DFT results

compound & system & theory & remark & thermochemical threshold at 0 K [eV] \\
\hline
the gas-phase dissociative electron attachment e⁻ + Ga(dmae) → Ga⁻ + dmae & dmae: 2-dimethylaminoethoxo & PBE0-D3(BJ)//ωB97X-D3(BJ) & not checked against measurements; an atom's spin-orbit lowering may be too small & 3.87 \\
the gas-phase dissociative ionization e⁻ + MgH(NEtMe) → Mg(NEtMe)⁺ (rearranged) + H + 2 e⁻ & - & r2SCAN-D4//ωB97X-D3(BJ) & not checked against measurements & 9.53 \\
gas-phase ion-pair formation e⁻ + SiMe3(iPr) → SiMe3⁻ + iPr⁺ + e⁻ & - & PBE0-D3(BJ)//ωB97X-D3(BJ) & not checked against measurements & 10.05 \\
gas-phase dissociative electron attachment e⁻ + SiH2(NMe2) → SiH(NMe2) + H⁻ & - & B2GP-PLYP-D3(BJ)//ωB97X-D3(BJ) & not checked against measurements & 1.62 \\
gas-phase ion-pair formation e⁻ + HfCp2Me2 → HfCp2Me⁺ + CH3⁻ + e⁻ & - & PBE0-D3(BJ)//ωB97X-D3(BJ) & not checked against measurements & 8.46 \\
the gas-phase dissociative electron attachment e⁻ + AsCl2(NEt2) → AsCl2 + NEt2⁻ & - & r2SCAN-D4//ωB97X-D3(BJ) & not checked against measurements & 1.70 \\
gas-phase ion-pair formation e⁻ + Cr(acac) → Cr⁺ + acac⁻ + e⁻ & acac: acetylacetonato & B2GP-PLYP-D3(BJ)//ωB97X-D3(BJ) & not checked against measurements & 7.57 \\
gas-phase dissociative ionization e⁻ + AlMe2(OH2) → AlMe(OH2)⁺ + CH3 + 2 e⁻ & - & B2GP-PLYP-D3(BJ)//ωB97X-D3(BJ) & not checked against measurements & 8.51 \\
H⁻ formation via the gas-phase ion-pair process CuH + e → H⁻ + Cu⁺ + e & - & ωB97M-V//ωB97X-D3(BJ) & not checked against measurements & 9.70 \\
the gas-phase dissociative electron attachment e⁻ + BrF → Br⁻ + F & - & PBE0-D3(BJ)//ωB97X-D3(BJ) & not checked against measurements & -0.80 \\
Sn(O2CH)⁺ + O2CH + 2e⁻ channel in electron ionization of gas-phase Sn(O2CH)2 & - & PBE0-D3(BJ)//ωB97X-D3(BJ) & not checked against measurements & 11.00 \\
gas-phase dissociative electron attachment e⁻ + i-C3F7OCH3 → CH3OC(CF3)2 + F⁻ & parent molecule: heptafluoroisopropyl methyl ether & B2GP-PLYP-D3(BJ)//ωB97X-D3(BJ) & not checked against measurements & 1.27 \\